Simulation summary

With HSE06 on r2SCAN geometries, we obtain for a Ga atom (bonded to 5 O; 2.92 Å from the defect) at an O vacancy holding one H (charge +1; as H on metal; the missing O was bonded to 2 Ga; nearest metals Ga at 1.8 Å, Ga at 2.4 Å, Zn at 2.7 Å, Ga at 2.9 Å and Zn at 3.0 Å) in non-crystalline In–Ga–Zn oxide with [In]:[Ga]:[Zn] = 1:4:1 (remark: such values missed their lab check; a learned potential made the glass) a quadrupole interaction constant C_Q of the ⁷¹Ga nucleus of -30.0 MHz.